DFT results

hexagonal tantalum diboride by r2SCAN => length of lattice vector a 3.090 Å, lattice parameter c 3.316 Å [experiment: a = 3.078, c = 3.265 Å (AlB2 type)]